{"compound": "RuIrGa2", "space_group": "P4/mmm", "method": "PBEsol", "remark": "doubtful: the average over energy may be far from the value at the Fermi level itself, and can even change the other way", "average DOS within approximately ±0.2 eV of the Fermi level [states/eV per atom]": 0.460}
{"compound": "rhombohedral RuPtNiSi3 (ruthenium platinum nickel silicide)", "space_group": "R3m", "method": "PBEsol", "average DOS within approximately ±0.2 eV of the Fermi level [states/eV per atom]": 0.646, "elastic tensor component C11 [GPa]": 165.1, "elastic tensor component C12 [GPa]": 165.6, "elastic tensor component C13 [GPa]": 131.9, "elastic tensor component C33 [GPa]": 193.3, "elastic tensor component C44 [GPa]": 66.50}
{"compound": "rhombohedral Zr2SnN (zirconium tin nitride)", "space_group": "R-3m", "method": "mBEEF", "average DOS within approximately ±0.2 eV of the Fermi level [states/eV per atom]": 0.457, "avg. Fermi velocity v_F [10⁵ m/s]": 6.081}
{"compound": "trigonal Zr2Nb4C3 (zirconium niobium carbide)", "space_group": "P-3m1", "system": "on the lattice of Ti2Nb4C3", "method": "HSE06", "average DOS within approximately ±0.2 eV of the Fermi level [states/eV per atom]": 0.514}
{"compound": "orthorhombic NbW3C2N2", "space_group": "Pmm2", "method": "LDA", "average DOS within approximately ±0.2 eV of the Fermi level [states/eV per atom]": 0.257}
{"compound": "hexagonal Y2C (yttrium carbide)", "space_group": "P63/mmc", "method": "HISS", "average DOS within approximately ±0.2 eV of the Fermi level [states/eV per atom]": 0.429}
{"compound": "tetragonal Y2OsAgC (yttrium osmium silver carbide)", "space_group": "P4/mmm", "method": "HSE06", "average DOS within approximately ±0.2 eV of the Fermi level [states/eV per atom]": 0.348, "Voigt–Reuss–Hill shear modulus [GPa]": 66.47, "Hill-averaged Young's modulus [GPa]": 169.3, "elastic tensor component C11 [GPa]": 226.6, "elastic tensor component C12 [GPa]": 28.79, "elastic tensor component C13 [GPa]": 52.96}
{"compound": "hexagonal HfTaB4 (hafnium tantalum boride)", "space_group": "P6/mmm", "method": "WC", "average DOS within approximately ±0.2 eV of the Fermi level [states/eV per atom]": 0.214}